| Compound | Space group | Case | Functional | Ionisation energy [eV] |
|---|---|---|---|---|
| (001) BC8 Si surface | - | d_slab = 13.3 Å, hydrogen termination | rev-vdW-DF2 | 4.34 |
| (001) orthorhombic LaScO3 surface | No. 62 | 11.3 Å thick | DFT (PBEsol) | 5.57 |